Computed values

r²SCAN predicts that CaMnN2 (Pnma) has a Mn 3d PDOS per atom integrated over occupied states of 5.3, an occupied Mn 3d band center relative to the Fermi level of -3.76 eV, a N 2p PDOS per atom integrated over occupied states of 4.3 and an occupied N 2p band center relative to the Fermi level of -4.15 eV.

r²SCAN predicts that ZrNbO4 (P2_1/c, #14) has a Bader volume averaged over Zr sites of 10.2 Å3, a Bader volume averaged over Nb sites of 10.5 Å3 and a Bader volume averaged over O sites of 13.5 Å3.